DFT results

bixbyite In2O3 in Ia-3, N on O's site next to N on O's site, in its lowest form at each charge
functional: HSE06
remark: the supercell may bias an open shell's anisotropy; not checked against measurements
transition level above the valence band top at a hydrostatic volume change of -1.5% (+3/+2): 1.552 eV
transition level above the valence band top at a hydrostatic volume change of +1.5% (+3/+2): 1.768 eV
transition level above the valence band top at -2% biaxial strain in the (001) plane in the most favourable orientation (+3/+2): 1.396 eV
transition level above the valence band top at +2% biaxial strain in the (001) plane in the most favourable orientation (+3/+2): 1.740 eV
transition level above the valence band top at -1% strain under uniaxial stress along [110] in the most favourable orientation (+3/+2): 1.617 eV
transition level above the valence band top at +1% strain under uniaxial stress along [110] in the most favourable orientation (+3/+2): 1.677 eV

adsorbed NO on Al-terminated Al<sub>3</sub>Ta(110)
functional: optB88-vdW//rev-vdW-DF2
remark: the same calculation in rev-vdW-DF2 missed its lab check
adsorption energy (negative if bound): -2.66 eV
formation energy (against NH3(g), H2O(g) and H2(g)): 1.44 eV